O vacancy near the interface of orthorhombic HfO<sub>2</sub>(100) on amorphous Al<sub>2</sub>O<sub>3</sub>, distance into orthorhombic HfO<sub>2</sub> from interface 1: 5.9 Å, site with 3 Hf bonds by TASK (remark: one site in one model; a metastable level in HSE06; the same calculation in HSE06 missed its lab check) => E(+1/0) − E<sub>v</sub>, orthorhombic HfO<sub>2</sub> 3.78 eV, E(0/-1) − E<sub>v</sub>, orthorhombic HfO<sub>2</sub> 4.90 eV, E(-1/-2) − E<sub>v</sub>, orthorhombic HfO<sub>2</sub> 4.76 eV